Simulation summary

(benzene)(1,3-cyclohexadiene)ruthenium adsorbed on α-cristobalite SiO2(101) with 2.4 OSiMe3 and 2.4 OH per nm², adsorbed without dissociation, 0.61/nm² by ωB97M-V//r2SCAN+rVV10 (remark: not checked against measurements; one of several forms of this termination) -> ΔE_ads (negative means binding) -0.63 eV
oxidative addition of SiH2Cl2 to Rh(acac)(CO) to form Rh(SiH2Cl)(acac)Cl(CO) in the gas phase, acac: acetylacetonate by ωB97M-V//ωB97X-D3(BJ) (remark: this method missed its lab check on activation energies) -> enthalpy change at 298 K from the separated reactants to the singlet activated complex of step 2 of 2 -84.2 kJ/mol
am-InGaZnO4, O atom (bonded to 1 In, 1 Ga and 1 Zn; 2.74 Å from the defect) at an O vacancy holding one H (charge +1; as H on metal; the missing O was bonded to 1 In, 1 Ga and 1 Zn; nearest metals Ga at 2.0 Å, Zn at 2.0 Å, In at 2.5 Å, Zn at 3.2 Å and In at 3.4 Å) by HSE06 on r2SCAN geometries (remark: such values missed their lab check; a learned potential made the glass) -> oxygen-17 quadrupolar coupling C_Q 5.58 MHz
alpha-GaN, As atom occupying a Ga lattice site (As(Ga)), total magnetization (μB): 1 for q = +1, 0 for q = 0 by r2SCAN + one-dimensional multiphonon theory with HSE06 coupling (remark: one charge is never the lowest (negative U); one vibration describes it poorly; from an extrapolated curve; such values missed their lab check badly, and real capture can be far faster) -> hole capture cross-section σ_p at room temperature via direct multiphonon emission, defect charge q = 0 before capture 4.6e-18 cm²
D022-Ga3Ti, structure optimized with r2SCAN by r2SCAN + SOC + Boltzmann transport with a constant mean free path (remark: the same calculation in r2SCAN missed its lab check) -> single-band carrier concentration at 295 K from the absolute value of the mean R_H 2.82 ×10²² cm⁻³, Hall mobility μ_H at 295 K per nanometer of mean free path 1.55 cm² V⁻¹ s⁻¹
gas-phase dissociation CuCp(C2Me2) → Cu(C2Me2) + Cp, C2Me2: 2-butyne by PBE0-D3(BJ)//ωB97X-D3(BJ) (remark: not checked against measurements) -> 0 K bond dissociation energy 3.46 eV
β-Ga2O3 in C2/m, C on O's site, charge +3, spin 1/2, on the O site with 3 Ga at a mean 1.91 Å, about C1 symmetry, nucleus: Ga with 5 O at 1.88 to 2.04 Å, 2.48 Å from the atom with the most spin by PBEsol on HSE06 geometries (remark: this charge is never the stable one; the isotropic part lacks core polarization) -> A_iso(⁶⁹Ga) 16.2 MHz, ⁶⁹Ga anisotropic hyperfine parameter b (A∥ = a + 2b) 8.30 MHz
ruthenium (0001) surface with an ordered (2×2) oxygen adlayer in hcp hollows at 1/4 monolayer coverage, reaction MoF6 → MoF5* + F*, in-plane cell area 1.01 nm², pressure of the gas 10 Pa by transition-state theory on r2SCAN+rVV10 (remark: this method missed its lab check on sticking probabilities; a structure isn't fully relaxed) -> common logarithm of the rate coefficient for the reverse process (per second) at 250 °C 4.9
NH2O⁻-induced Si–Si cleavage of Si(SiH3)2(OH)-SiH3 in water (cluster model for Si), with 3 extra explicit water molecules and 1 M etchant, via an associative route by B3LYP-D4/C-PCM (remark: this method missed its lab check) -> free-energy increase ΔG at 25 °C between the two states identified by ωB97M-V as setting the barrier 59.8 kJ/mol
gaseous Cu(PF3), name: (trifluorophosphine)copper by ωB97M-V//ωB97X-D3(BJ) -> Cu 4s contribution to the hole orbital after ionisation without geometry relaxation 72 %, P 3s contribution to the hole orbital after ionisation without geometry relaxation 12 %, proportion of the orbital vacated on vertical ionisation lying outside the occupied shells of the free atoms 12 %, rms radius of the hole orbital for vertical ionization 1.8 Å
splitting of the germanium model compound GeH2(OH)-GeH3 at the Ge-Ge bond by the HF2⁻ anion in water, 1 M etchant, +3 explicit H2O, direct reaction, no adduct formed by r2SCAN-D4/SMD//B3LYP-D4 (remark: this method missed its lab check; the vibrations don't confirm a saddle) -> G_rel of the first TS (Ge-F forming, Ge-Ge breaking) at 25 °C, referenced to the free reactants 119.2 kJ/mol
gas-phase dissociative ionization e⁻ + GeMe3(StBu) → GeMe2(StBu) + CH3⁺ + 2 e⁻ by B2GP-PLYP-D3(BJ)//ωB97X-D3(BJ) (remark: not checked against measurements) -> thermochemical threshold at 0 K 13.02 eV